Crystal  Case  Method  Remark  C_Q (e²qQ/h) of ¹⁷O [MHz]
melt-quenched amorphous InGaZnO4 (quench rate 3 K/ps)  O atom (bonded to 1 In and 3 Zn; 3.92 Å from the defect) at an O vacancy (charge +2; the missing O was bonded to 3 In and 1 Zn; nearest metals In at 2.2 Å, In at 2.3 Å, In at 2.6 Å, Zn at 2.7 Å and Ga at 3.1 Å)  LAK on r²SCAN geometries  such values missed their lab check; a learned potential made the glass  -1.85